Calculated properties

The (100) surface plane of CaSc2S4 (Pnma, orthorhombic) was studied in the study of adsorption in HSE06 (starting from r2SCAN's structures), where its E_ads of CO (HSE06) equals -0.41 eV. D019 Fe3Ga (P63/mmc) was studied in r2SCAN, where its ΔEf equals -0.09 eV atom⁻¹.